First-principles data

formula & theory & total energy change from the initial state [eV] \\
\hline
Si: the Si(001) surface with 1 Cl, 3 Ge and 2 Si added, structure b0c25b & r²SCAN & -1.65 \\